| crystal | system | method | remark | result |
|---|---|---|---|---|
| methylated a-SiO2 slab modeling SiOCH, bearing 2.8 Si-CH3 groups and 1.4 OH groups per nm² | reaction O-H* + AlH3(NMe3) → O-AlH2(NMe3)* + H2 (AlH3(NMe3) = trihydrido(trimethylamine)aluminium), in-plane cell area 1.45 nm², pressure of the gas 10 Pa | transition-state theory on HSE06-D3(BJ)//r²SCAN+rVV10 | r2SCAN+rVV10 missed its lab check on sticking probabilities; one patch of a glass that a learned potential made; the slab may have a lower form | log10 of the net rate per site in s⁻¹ at 150 °C, ignoring competing reactions 3.1; log10 of the net rate per site in s⁻¹ at 250 °C, ignoring competing reactions 2.3; log10 of the net rate per site in s⁻¹ at 350 °C, ignoring competing reactions 1.9; log10 of the net rate per site in s⁻¹ at 450 °C, ignoring competing reactions 1.6 |
| bare Mo(110) | reaction [C6H5N]H* + Mo(NtBu)2(NMe2)2 → [C6H5N]Mo(NtBu)2(NMe2)* + HNMe2 (Mo(NtBu)2(NMe2)2 = bis(tert-butylimido)bis(dimethylamido)molybdenum) at a full inhibitor layer of aniline (bound by aniline → C6H6N* + ½ H2; 2.6 per nm²), 1.54 nm² cell, gas at 10 Pa | transition-state theory on rev-vdW-DF2//r²SCAN+rVV10 | not checked against measurements; from a constrained structure, not a true saddle; with estimated vibrations | log10 of the net rate per site in s⁻¹ at 150 °C, ignoring competing reactions -16.5; log10 of the net rate per site in s⁻¹ at 250 °C, ignoring competing reactions -14.6; log10 of the net rate per site in s⁻¹ at 350 °C, ignoring competing reactions -13.2 |
| a-Si3N4 surface bearing 4.3 NH2 groups and 4.3 NH groups per nm² | reaction N-H* + Ru(EtCp)2 → N-Ru(EtCp)* + EtCpH (Ru(EtCp)2 = bis(ethylcyclopentadienyl)ruthenium) at a full inhibitor layer of HCOOH (bound by HCOOH + NH2* → CHO2* + NH3; 4.3 per nm²), less one molecule per cell,, in-plane cell area 1.16 nm², pressure of the gas 10 Pa | transition-state theory on ωB97M-V//r²SCAN+rVV10 | not checked against measurements; an unconfirmed saddle; crowded by its periodic images; its edge-sharing tetrahedra may be unusually reactive; one patch of a glass that a learned potential made; the separated products may be too high; the slab has a lower form; with estimated vibrations | log10 of the net rate per site in s⁻¹ at 150 °C, ignoring competing reactions -26.8; log10 of the net rate per site in s⁻¹ at 250 °C, ignoring competing reactions -21.9; log10 of the net rate per site in s⁻¹ at 350 °C, ignoring competing reactions -18.6 |
| amorphous HfO2 surface of 6.7 OH/nm² carrying the O-MoO2Cl* product of the MoO2Cl2 step O-H* + MoO2Cl2 → O-MoO2Cl* + HCl | reaction MoO2Cl* + H2 → MoHOCl(OH)*, in-plane cell area 1.19 nm², pressure of the gas 10 Pa | transition-state theory on ωB97M-V//r²SCAN+rVV10 | not checked against measurements; a lower path may exist; one patch of a glass that a learned potential made; the product can fall back, so it assumes a further step that takes 1 s; with estimated vibrations | log10 of the net rate per site in s⁻¹ at 150 °C, ignoring competing reactions -14.9; log10 of the net rate per site in s⁻¹ at 250 °C, ignoring competing reactions -13.6; log10 of the net rate per site in s⁻¹ at 350 °C, ignoring competing reactions -13.3; log10 of the net rate per site in s⁻¹ at 450 °C, ignoring competing reactions -13.1 |
| amorphous WO3, OH coverage 4.1 nm⁻² (native WOx model) | reaction O-H* + Hf(OiPr)4 → O-Hf(OiPr)3* + iPrOH (Hf(OiPr)4 = tetraisopropoxohafnium), in-plane cell area 1.46 nm², pressure of the gas 10 Pa | transition-state theory on ωB97M-V//r²SCAN+rVV10 | r2SCAN+rVV10 missed its lab check on sticking probabilities; an upper limit; no saddle was found; one patch of a glass that a learned potential made; other bonds change too | log10 of the net rate per site in s⁻¹ at 150 °C, ignoring competing reactions 4.1; log10 of the net rate per site in s⁻¹ at 250 °C, ignoring competing reactions 4.1; log10 of the net rate per site in s⁻¹ at 350 °C, ignoring competing reactions 4.0; log10 of the net rate per site in s⁻¹ at 450 °C, ignoring competing reactions 4.0 |
| bare (110) face of tungsten | reaction [C5H7O2]* + Mo(NMe2)4 → NMe2* + [C5H7O2]Mo(NMe2)3* (Mo(NMe2)4 = tetrakis(dimethylamido)molybdenum) at a full inhibitor layer of acetylacetone (enol) (bound by Hacac → C5H7O2* + ½ H2; 2.7 per nm²), in-plane cell area 1.48 nm², pressure of the gas 10 Pa | transition-state theory on optB88-vdW//r²SCAN+rVV10 | not checked against measurements; from a constrained structure, not a true saddle; the final products' energy is unknown; with estimated vibrations | log10 of the net rate per site in s⁻¹ at 150 °C, ignoring competing reactions -49.5; log10 of the net rate per site in s⁻¹ at 250 °C, ignoring competing reactions -41.2; log10 of the net rate per site in s⁻¹ at 350 °C, ignoring competing reactions -35.6 |
| bare (111) face of copper | reaction Co(CO)3(NO) → O* + C3CoNO3*, in-plane cell area 0.88 nm², pressure of the gas 10 Pa | transition-state theory on optB88-vdW//r²SCAN+rVV10 | r2SCAN+rVV10 missed its lab check on sticking probabilities; the product can fall back, so it assumes a further step that takes 1 s; with estimated vibrations | log10 of the net rate per site in s⁻¹ at 150 °C, ignoring competing reactions -2.6; log10 of the net rate per site in s⁻¹ at 250 °C, ignoring competing reactions -2.2; log10 of the net rate per site in s⁻¹ at 350 °C, ignoring competing reactions -3.0; log10 of the net rate per site in s⁻¹ at 450 °C, ignoring competing reactions -4.3 |
| bare (0001) face of ruthenium | reaction [CH3O3S]* + HfCp(NMe2)3 → NMe2* + [CH3O3S]Hf(C5H5)(NMe2)2* (HfCp(NMe2)3 = (cyclopentadienyl)tris(dimethylamido)hafnium) at a full inhibitor layer of methanesulfonic acid (bound by MeSO3H → CH3SO3* + ½ H2; 5.7 per nm²), in-plane cell area 1.57 nm², pressure of the gas 10 Pa | transition-state theory on r²SCAN+rVV10 | not checked against measurements; from a constrained structure, not a true saddle; the final products' energy is unknown; with estimated vibrations | log10 of the net rate per site in s⁻¹ at 150 °C, ignoring competing reactions -76.1; log10 of the net rate per site in s⁻¹ at 250 °C, ignoring competing reactions -62.9; log10 of the net rate per site in s⁻¹ at 350 °C, ignoring competing reactions -53.9 |
| amorphous TiO2 surface bearing 4.1 OH groups per nm² | reaction [C6H5N]H* + Hf(NMe2)4 → [C6H5N]Hf(NMe2)3* + HNMe2 (Hf(NMe2)4 = tetrakis(dimethylamido)hafnium) at a full inhibitor layer of aniline (bound by aniline + OH* → C6H6N* + H2O; 2.7 per nm²), less one molecule per cell,, in-plane cell area 1.46 nm², pressure of the gas 10 Pa | transition-state theory on optB88-vdW//r²SCAN+rVV10 | not checked against measurements; one patch of a glass that a learned potential made; with estimated vibrations | log10 of the net rate per site in s⁻¹ at 150 °C, ignoring competing reactions -5.5; log10 of the net rate per site in s⁻¹ at 250 °C, ignoring competing reactions -1.9; log10 of the net rate per site in s⁻¹ at 350 °C, ignoring competing reactions 0.2 |
| amorphous Al2O3 surface bearing 7.2 OH groups per nm² | reaction OH* + OctPO3H2 → C8H18O3P* + H2O (OctPO3H2 = octylphosphonic acid), in-plane cell area 2.22 nm², pressure of the gas 10 Pa | transition-state theory on HSE06-D3(BJ)//r²SCAN+rVV10 | r2SCAN+rVV10 missed its lab check on sticking probabilities; includes a surface proton's move; no saddle was found; one patch of a glass that a learned potential made; other bonds change too; the path is probably at a poor site; the slab has a lower form; with estimated vibrations | log10 of the net rate per site in s⁻¹ at 150 °C, ignoring competing reactions -1.5; log10 of the net rate per site in s⁻¹ at 250 °C, ignoring competing reactions 1.7; log10 of the net rate per site in s⁻¹ at 350 °C, ignoring competing reactions 3.5; log10 of the net rate per site in s⁻¹ at 450 °C, ignoring competing reactions 4.1 |
| clean TiN(100) | reaction [C2H6N]* + Ru(tmm)(CO)3 → [C2H6N]Ru(tmm)(CO)2* + CO (Ru(tmm)(CO)3 = tricarbonyl(trimethylenemethane)ruthenium) at a full inhibitor layer of bis(dimethylamino)dimethylsilane (bound by SiMe2(NMe2)2 → SiC4H12N* + C2H6N*; 1.1 per nm²), in-plane cell area 1.78 nm², pressure of the gas 10 Pa | transition-state theory on rev-vdW-DF2//r²SCAN+rVV10 | not checked against measurements; its electronic state is in doubt; other bonds change too; with estimated vibrations | log10 of the net rate per site in s⁻¹ at 150 °C, ignoring competing reactions -20.1; log10 of the net rate per site in s⁻¹ at 250 °C, ignoring competing reactions -16.2; log10 of the net rate per site in s⁻¹ at 350 °C, ignoring competing reactions -13.5 |
| OH- and H-passivated Si(100)-(2×1) with one of each on every dimer and the OH groups lined up on a single side of the row | reaction O-[C3H9Si]* + MoO2Cl2 → O-MoOCl2(O[C3H9Si])* at a full inhibitor layer of (dimethylamino)trimethylsilane (bound by SiMe3(NMe2) + H* → SiC3H9* + C2H7N; 3.4 per nm²), in-plane cell area 1.18 nm², pressure of the gas 10 Pa | transition-state theory on r²SCAN+rVV10 | not checked against measurements; the product can fall back, so it assumes a further step that takes 1 s; with estimated vibrations | log10 of the net rate per site in s⁻¹ at 250 °C, ignoring competing reactions -20.4; log10 of the net rate per site in s⁻¹ at 400 °C, ignoring competing reactions -17.3; log10 of the net rate per site in s⁻¹ at 550 °C, ignoring competing reactions -16.7 |
| Cu2O(100) with a bridging OH density of 5.6 nm⁻², as a model of the native oxide on Cu | reaction Hf(NMe2)4 → Hf(NMe2)3* + NMe2* (Hf(NMe2)4 = tetrakis(dimethylamido)hafnium) at a full inhibitor layer of ethanol (bound by EtOH + OH* → C2H5O* + H2O; 5.6 per nm²), less one molecule per cell,, in-plane cell area 1.43 nm², pressure of the gas 10 Pa | transition-state theory on r²SCAN+rVV10 | not checked against measurements; an unconfirmed saddle; other bonds change too; the product can fall back, so it assumes a further step that takes 1 s; with estimated vibrations | log10 of the net rate per site in s⁻¹ at 150 °C, ignoring competing reactions -24.8; log10 of the net rate per site in s⁻¹ at 250 °C, ignoring competing reactions -23.8; log10 of the net rate per site in s⁻¹ at 350 °C, ignoring competing reactions -23.1 |
| hydroxylated m-ZrO2(-111) slab carrying 4.5 bridging OH per nm² | reaction O-H* + Hf(NMe2)4 → O-Hf(NMe2)3* + HNMe2 (Hf(NMe2)4 = tetrakis(dimethylamido)hafnium), in-plane cell area 1.33 nm², pressure of the gas 10 Pa | transition-state theory on ωB97M-V//r²SCAN+rVV10 | r2SCAN+rVV10 missed its lab check on sticking probabilities; includes a rearrangement of the surface | log10 of the net rate per site in s⁻¹ at 150 °C, ignoring competing reactions 4.1; log10 of the net rate per site in s⁻¹ at 250 °C, ignoring competing reactions 4.1; log10 of the net rate per site in s⁻¹ at 350 °C, ignoring competing reactions 4.0; log10 of the net rate per site in s⁻¹ at 450 °C, ignoring competing reactions 4.0 |